TiMo3Ge8 (space group Pm, #6), uniaxial [100] strain of -1% by GGA-PBEsol -> density of states within about 0.4 eV of the Fermi level 0.368 states/eV per atom, energy relative to the unstrained cell 1.115 meV/atom, uniaxial stress, positive in tension -2.278 GPa